First-principles data

clean β-Si3N4(0001) slab, surface Si atom (bonded to 3 N, and to C of the adsorbate; 0.3 Å below the adsorbate-free surface's top heavy atom) beside intact adsorbed CO, coverage = 0.67/nm2 | r2SCAN ΔSCF on r2SCAN+rVV10 geometries (remark: its lab check passed, but had no case like this; the surface is metastable, as it has a lower form) | Si 2p3/2 binding energy (referenced to the vacuum level of the adsorbate-free surface, calibrated to one measured line): 107.08 eV | XPS chemical shift of Si 2p3/2 from the substrate component: 0.27 eV | initial-state Si 2p3/2 chemical shift referenced to the substrate signal: 0.46 eV | final-state (screening) contribution to the Si 2p3/2 binding energy shift from the substrate line: -0.19 eV